Computed values

(001)-oriented tetragonal LiTa$_{3}$Os$_{4}$ surface in I4/mmm / r²SCAN / surface energy per unit area 3.09 J m⁻²